At the r²SCAN level, ZnCu$_{2}$O$_{3}$ in Pmmn shows a bulk modulus B of 106 GPa.

At the r²SCAN level, ReZnBa$_{2}$O$_{6}$ in Fm$\bar{3}$m shows a bulk modulus B of 145 GPa.

At the r²SCAN level, RuIr2Ga3 in Cmmm shows a bulk modulus B of 243 GPa.

At the r²SCAN level, Sr3Sc2O6 in I4/mmm shows a bulk modulus B of 113 GPa.

At the r²SCAN level, Pt$_{2}$BiO$_{4}$ in I4$_{1}$/a shows a bulk modulus B of 166 GPa.

At the r²SCAN level, gallium tantalate in C2/m shows a bulk modulus B of 188 GPa.

At the r2SCAN+U level, VMgSi$_{2}$O$_{6}$ in C2/c shows a bulk modulus B of 132 GPa.

At the r2SCAN+rVV10 level, SrCaSn2P2 in P4mm shows a bulk modulus B of 50 GPa.